DFT results

Compound	Symmetry	Case	Functional	Remark	Result
AgCu₂Al₄	I4mm	(1 0 0) face, d_slab = 6.9 Å	r2SCAN meta-GGA	doubtful: the cell's symmetry or starting geometry may have kept it from a lower structure	E_vac − E_F 4.06 eV
Na₄AgI₅	R3̄m	-	DFT (PBEsol)	-	lowest zone-center optical phonon frequency (negative if imaginary) 27.43 cm⁻¹
monoclinic NiCo₂Se₄	-	(0 0 1) face, d_slab = 15.8 Å	DFT (PBEsol)	-	electronic density of states near the Fermi level (within about 0.2 eV) 0.871 states/eV per atom
Cu2HgSiTeS3	Cm	-	DFT (PBEsol)	doubtful: the gap is so narrow that the bands may be inverted	harmonic average of the effective mass of holes over crystal directions 0.665 m_0
CoPt₂	I4/mmm	(1 0 0) face, d_slab = 6.7 Å	r2SCAN meta-GGA	-	surface energy σ 2.13 J m-2
CuCdAlTe₃	Cm	manganese-for-copper substitution, 1-in-6 replacement	r2SCAN meta-GGA	doubtful	substitution energy 0.30 eV
PbSn₄STe₄	I4/mmm	-	rVV10	doubtful: it includes the strain energy of another functional's geometry	formation energy from the elements -0.35 eV per atom
YScIrZn	F4̄3m	(1 1 0) face, d_slab = 9.5 Å	r2SCAN meta-GGA	-	average nearest-neighbor distance 2.720 Å; film thickness measured between the outermost atomic centers 7.777 Å; minimum interatomic distance 2.643 Å
TiV₂Mo	F4̄3m	(1 1 0) face, d_slab = 8.6 Å	HSEsol+SOC	doubtful: it includes the strain energy of another functional's geometry	surface energy σ 2.49 J m-2
AuIn8	I4/mmm	(100) surface, 9.8 Å film	HSE06 hybrid DFT	doubtful	E_vac − E_F 3.82 eV
CdHgTe2	P3121	-	DD-PBE0	-	computed max. energy gap near E_F 1.305 eV; computed HOMO-LUMO gap 1.305 eV
β-Zn₂V₂O₇	C2/m	cobalt-for-vanadium substitution, 16.7% Co doping	HSEsol	-	computed HOMO-LUMO gap 1.097 eV; net μ_spin per cell 4 μ_B; largest on-site spin moment 2.707 μ_B
Hf3ZrSb2As2	P3m1	neutral Sb-on-As antisite (next to 6 Hf), 32-atom cell	r2SCAN meta-GGA	-	mean outward NN displacement Δr around the defect 0.149 Å; maximum host-atom displacement Δr_max 0.154 Å
delta′-SrSiO₃	-	boron-for-silicon substitution (site 1 of 2), 1-in-8 replacement	r2SCAN meta-GGA	-	net μ_spin per cell 1 μ_B; largest on-site spin moment 0.376 μ_B
Au4In4Sn3Bi	Pm	-	r2SCAN meta-GGA	-	bulk modulus B 56 GPa
NaLuPo₂	R3̄m	-	HSE06 hybrid DFT	-	computed smallest valence-to-conduction band gap at the same k-point 2.081 eV
LiLuSTe	P3m1	iodine-for-tellurium substitution, 1-in-9 replacement	DD-RSH-CAM	doubtful	net μ_spin per cell 1 μ_B
AlOCl	-	freestanding sheet	r2SCAN meta-GGA	-	lattice parameter along the a axis 4.939 Å; b-axis lattice constant 5.528 Å; thickness d from the bottommost to the topmost atom 5.496 Å
HfNbN₂	Pbcm	neutral hafnium-on-niobium antisite defect, 32-atom simulation cell, with respect to the elemental phases	MACE-MPA-0 (machine-learned potential)	-	E_f -1.30 eV
SiO₂	P6₃22	beryllium-for-silicon substitution, 1-in-12 replacement	DFT (PBEsol)	doubtful: the cell's symmetry or starting geometry may have kept it from a lower structure	largest on-site spin moment 0.351 μ_B
HgAs₂	P3̄m1	-	DFT (PBEsol)	-	cell volume per atom 22.4 Å³/atom
Au₃NbTe₄	P4̄3m	cadmium-for-gold substitution, 1-in-12 replacement	r2SCAN meta-GGA	-	net μ_spin per cell 1 μ_B; largest on-site spin moment 0.406 μ_B
Mn₄Co₃Ni	I4/mmm	-	PET-OMat-S (machine-learned potential)	-	formation energy from the elements -0.06 eV per atom
K2P3	Fddd	Sr substituting for K (8-fold site), 1 in 16	HSE06 hybrid DFT	doubtful: it includes the strain energy of another functional's geometry	substitution energy 0.15 eV
In₆Ga₂PNAs₆	P1	-	optPBE-vdW	doubtful: it includes the strain energy of another functional's geometry	In₃GaNAs₃–In₃GaPAs₃ mixing energy (Cm endmembers as reference) 5.918 meV per atom
CaLu₂O₄	Fd3̄m	neutral calcium-on-lutetium antisite defect, simulation box of 28 atoms	DFT-LDA	-	net μ_spin per cell 0.946 μ_B; largest on-site spin moment 0.067 μ_B
Hf2Te3	P21/m	(100) surface, 13.9 Å film	DFT (PBEsol)	-	surface energy σ 0.69 J m-2
cubic AlN	F4̄3m	zinc-for-aluminum substitution, 1-in-27 replacement	r2SCAN+D3(BJ)	-	net μ_spin per cell 1 μ_B; largest on-site spin moment 0.130 μ_B
kesterite Cu₂ZnSnS₄	-	tellurium-for-sulfur substitution, 1-in-16 replacement	SCAN+rVV10	-	computed max. energy gap near E_F 0.348 eV; computed HOMO-LUMO gap 0.348 eV
Ti3Zr2C2N3	C2/m	(100) surface, 13.5 Å film	DFT (PBEsol)	-	E_vac − E_F 3.84 eV
NiC₄N₂H₈O₄	C2/m	freestanding sheet, 2-layer-thick film	HSEsol	-	harmonic average of the effective mass of holes over crystal directions 0.939 m_0; largest on-site spin moment 1.724 μ_B
TaWCo₄	P6₃mc	-	DFT (PBEsol)	-	formation energy from the elements -0.15 eV per atom